DFT results

- orthorhombic MgZnSnO₄ (Imma, orthorhombic): MACE-MPA-0 (machine-learned potential) compression modulus 151 GPa
- alpha-silicon nitride, O-for-N substitution (site 4 of 4), 1 out of 16: PBE (remark: doubtful) total spin moment per cell 0.435 μ_B, largest atomic spin magnetic moment 0.015 μ_B